Simulation summary

Compound  Symmetry  Case  Functional  Surface energy [J/m2]
RuRh2Pd  P4/mmm  (110) surface, 7.6 Å film  PBEsol  2.72